Simulation summary

According to EAM (force field), WCo2Al [P4/mmm] has an average volume per atom of 13.8 Å³ per atom. At the DFT (PBE) level, ordered Ta0.5Nb0.5N [Pmm2, No. 25] (remark: doubtful: it includes the strain energy of another functional's geometry) shows a ΔHf of -1.15 eV/atom.